DFT results

MgPdF6 (R-3, no. 148), (10-10) face, 5.8 Å film by DFT (PBEsol) → γ_surf 0.91 J m-2
CaPdIn2, (001) film, about 8 Å thick, with Sn for the outermost In by DFT (PBEsol) → work function Φ 4.23 eV
CdSnO3 (Pnma), V substituting for Sn, 1 in 8 by r2SCAN+D3(BJ) → cell spin magnetic moment 1 Bohr magnetons, maximum local spin moment 0.871 Bohr magnetons
Ca3MnN3 (Cmcm, no. 63) by DFT (LDA) → maximum local spin moment 1.735 Bohr magnetons
ordered TaW0.5Mo0.5P2 (P-6m2, no. 187), Nb_Ta, 1 in 8 by hybrid DFT (HSE06) → electronic density of states near the Fermi level (within about 0.4 eV) 0.354 states/eV per atom
Zr2Ta2Rh (I4/mmm, no. 139), (101) face, 6.5 Å film by hybrid DFT (HSE06) → electronic density of states near the Fermi level (within about 0.2 eV) 0.598 states/eV per atom
Ca3RhIn3Ge2, (10-10) film, about 13 Å thick (on the ordered crystal's own axes), with Y for the outermost Ca by DFT (LDA) → electronic density of states near the Fermi level (within about 0.2 eV) 0.607 states/eV per atom
TaSe2H (Cm, no. 8) by HSE06+D3 → computed energy gap 2.38 eV
Ba2SrS3 (P-3m1) by DFT (r2SCAN) → reciprocal of the direction-averaged inverse hole effective mass 0.610 m0
Ti10VSb5 (C2, no. 5) by r2SCAN+SOC → electronic density of states near the Fermi level (within about 0.4 eV) 0.897 states/eV per atom
ordered Mg0.5Cd0.5S, (010) film, about 13 Å thick, with Hg for the outermost Mg by MS1 (remark: doubtful) → work function Φ 4.91 eV
Mo3Al2C (P4132, no. 213) by DFT (r2SCAN) → cell volume per atom 13.4 Å³ per atom